First-principles data

Compound	Case	Method	Remark	Result
a free-standing (100) film of 6 cation layers cut from body-centred tetragonal (P42/mnm) AlN	indexed on a 5.3 × 5.3 × 3.1 Å cell, 2×1 cell, with 2 H2O taken up on each face per 33 Å² cell	r²SCAN+rVV10	not checked against measurements; sensitive to the arrangement of H	abs(E_vac(top face) − E_vac(bottom face)) 0.00 eV; IE shift vs. bare film (from bulk Ev, avg. of both faces) 0.38 eV
a free-standing (100) film of 8 cation layers cut from tetragonal (P42/nmc) Hf0.5Zr0.5O2	indexed on a 3.6 × 3.6 × 5.2 Å cell, Hf and Zr in alternate planes, with 1 HF taken up on each face per 37 Å² cell	HSE06 on r²SCAN+rVV10 geometries	not checked against measurements; it may have no barrier to the lower form; sensitive to the arrangement of H; only metastable	abs(E_vac(top face) − E_vac(bottom face)) 0.00 eV
freestanding (110)-oriented tetragonal HfO2 (P42/nmc) thin film with a thickness of 8 cation layers	bare slab, Miller indices for a 3.6 × 3.6 × 5.2 Å cell	PBEsol on r²SCAN+rVV10 geometries	not checked against measurements; it may have no barrier to the lower form; only metastable	abs(E_vac(top face) − E_vac(bottom face)) 0.06 eV
freestanding (110)-oriented tetragonal ZrO2 (P42/nmc) thin film with a thickness of 6 cation layers	orientation given for a 3.6 × 3.6 × 5.2 Å bulk cell, 1 × 2 nitrogen atoms replacing 1 × 3 oxygen atoms per 26 Å² cell on each face	PBEsol on r²SCAN+rVV10 geometries	not checked against measurements; it may have no barrier to the lower form; only metastable	abs(E_vac(top face) − E_vac(bottom face)) 0.01 eV